Calculated properties

* tetragonal MgMo4Ir5 (space group P4/mmm, tetragonal), 193Ir Mössbauer parameters: DFT (r2SCAN) site-averaged isomer shift δIS (rel. to Ir metal) 0.96 mm/s
* tetragonal Hf4Ir3Cu (space group I4/mmm, tetragonal), 193Ir Mössbauer parameters: DFT (r2SCAN) site-averaged isomer shift δIS (rel. to Ir metal) 1.92 mm/s
* monoclinic BaIr2Si2 (space group P2_1/c, monoclinic), 193Ir Mössbauer parameters: DFT (r2SCAN) site-averaged isomer shift δIS (rel. to Ir metal) 0.49 mm/s
* hexagonal Y3Ir2In4 (space group P-6, hexagonal), 193Ir Mössbauer parameters: DFT (r2SCAN) site-averaged isomer shift δIS (rel. to Ir metal) 0.74 mm/s
* Sc2TiIr5B2 (space group P4/mbm), 193Ir Mössbauer spectrum: DFT (r2SCAN) site-averaged isomer shift δIS (rel. to Ir metal) 0.38 mm/s
* triclinic Sc12Ir3Br16 (space group P-1, triclinic), 193Ir Mössbauer parameters: r2SCAN+rVV10 site-averaged isomer shift δIS (rel. to Ir metal) 2.02 mm/s
* orthorhombic Ta3Ir4Ga (space group Pmmm, orthorhombic), 193Ir Mössbauer parameters: DFT (r2SCAN) site-averaged isomer shift δIS (rel. to Ir metal) 0.60 mm/s
* hexagonal CaIrSn (space group P-62m, hexagonal), 193Ir Mössbauer parameters: DFT (r2SCAN) site-averaged isomer shift δIS (rel. to Ir metal) 0.68 mm/s
* orthorhombic BaIr4Ge6 (space group Fmm2, orthorhombic), 193Ir Mössbauer parameters: DFT (r2SCAN) site-averaged isomer shift δIS (rel. to Ir metal) -0.38 mm/s
* tetragonal Ca2MnIr4Ge3 (space group P-4m2, tetragonal), 193Ir Mössbauer parameters: DFT (r2SCAN) site-averaged isomer shift δIS (rel. to Ir metal) 0.33 mm/s
* orthorhombic Ir6Zn5Ga (space group Immm, orthorhombic), 193Ir Mössbauer parameters: DFT (r2SCAN) site-averaged isomer shift δIS (rel. to Ir metal) -1.20 mm/s
* La2RhIr4B4 (space group Fmmm), 193Ir Mössbauer spectrum: DFT (r2SCAN) site-averaged isomer shift δIS (rel. to Ir metal) 0.32 mm/s